Computed values

formula, symmetry, system, functional, remark, result
monoclinic S₄Se₄Sn₃Ta, P2/m, "As-on-S substitution (next to 2 Sn and 1 Ta), sublattice concentration 1/8", rVV10, -, electronic density of states near the Fermi level (within about 0.4 eV) 0.213 states/eV per atom
monoclinic FeIr₂Ni₈ (110) surface, C2/m, film thickness 6.8 Å, r2SCAN meta-GGA, doubtful, surface energy σ 2.75 J m⁻²